formula & case & theory & remark & log10 of the backward rate constant in s⁻¹ (300 °C, per site at unit coverages) \\
\hline
the reaction AlH(CH3)2* → Al(CH3)2* + H* on Al-terminated Al3Ti(110) precovered with 3.6 N(CH3)2 per nm² & 1.4 nm² cell & harmonic transition-state theory on RPBE//rev-vdW-DF2 & the layer rearranges into a higher form than its reference, and a lower one may exist; an adsorbed state may be short-lived; only an estimate, as no saddle converged & 11.9 \\